First-principles data

[r2SCAN] InMnLaS3 [Pnma]: main component V_zz of the EFG tensor at La = 6.42 ×10²¹ V/m², EFG asymmetry parameter η at the La site = 0.72, magnitude of the La quadrupole coupling constant = 32.0 MHz, highest NQR transition frequency for La = 6.48 MHz, main component V_zz of the EFG tensor at Mn = 4.82 ×10²¹ V/m², EFG asymmetry parameter η at the Mn site = 0.68
[r2SCAN] Pd2Hf2Ge [P4/mbm]: ΔH_f = -0.58 eV per atom
[r2SCAN+rVV10 shifted to the HSE06 gap] SnKRbSe3 [P-1]: refractive index n (λ → ∞) = 2.15, electronic dielectric constant = 4.60, n(589 nm) = 2.30, long-wavelength Δn = 0.111, Δn at 589 nm = 0.122, direct optical absorption onset E_onset at 1 μm⁻¹ = 2.69 eV
[r2SCAN] RhMgSc2 [P4/mmm]: theoretical E_gap = 0.00 eV
[r2SCAN+rVV10] C12H13NO3 [P21]: E above hull = 158 meV atom⁻¹, E_coh per atom = 4.97 eV per atom, density = 1.44 g cm⁻³
[r2SCAN] SrRhIrAs2 [I-4m2], 193Ir Mössbauer spectrum: Ir isomer shift relative to Ir metal = -0.63 mm/s
[r2SCAN] Ag3CsS2 [C2/m]: bulk modulus = 36 GPa
[r2SCAN+U] MoCaNaF6 [P-31c]: per-atom electron population of the occupied Mo(4d) states = 3.9, occupied Mo 4d band centre relative to the VBM = -2.32 eV, per-atom electron population of the occupied F(2p) states = 5.7, occupied F 2p band centre relative to the VBM = -4.05 eV